compound, symmetry, case, theory, result
Sc₂As₂SeS₃Te₂, -, 2D sheet, DFT (PBEsol), calculated Eg 1.11 eV
CoPd₄PtSi₃, Pm, -, DFT (PBEsol), average distance from the Co site to its 11 nearest neighbors 2.681 Å
Ni₂Pd, Immm, "AFM, alternating (010) planes", DFT (PBE), calculated density 9.958 g/cm3; average nearest-neighbor distance ⟨dNN⟩ 2.560 Å
IrRuSi₄, R3̄m, keeping the RuCoSi₄ lattice, DFT (PBE), average nearest-neighbor distance ⟨dNN⟩ 2.390 Å; average distance from the Ir site to its 8 nearest neighbors 2.412 Å